Q: What does r2SCAN give for Sc3Au4Ga2 (C2/m)?
A: The average Bader volume of Sc is 11.2 Å3, the average Bader volume of Au is 24.9 Å3 and the average Bader volume of Ga is 16.1 Å3.

Q: What does r2SCAN shifted to the HSE06 gap give for LiB2PO6 (C2/c)?
A: The direct-transition absorption onset at α = 1 × 10⁴ cm⁻¹ is 10.04 eV, the calculated E_onset − Eg is 1.15 eV, the direct-transition absorption onset at α = 10 × 10⁴ cm⁻¹ is 10.41 eV, the direct optical absorption coefficient α at λ = 589 nm is 0.00 per μm and the η_max of an ideal 0.5 μm thick solar cell (direct transitions only) is 0.0 %.

Q: What does r2SCAN give for HfTiRuIr (F4̄3m)?
A: The fractional change in magnetic moment per fractional change in volume is 6.39 and the B is 213 GPa.

Task: estimate the r2SCAN+rVV10 result for Cs4BrClF2 (P2/m).
Answer: calculated smallest valence-to-conduction band separation at the same k-point 5.16 eV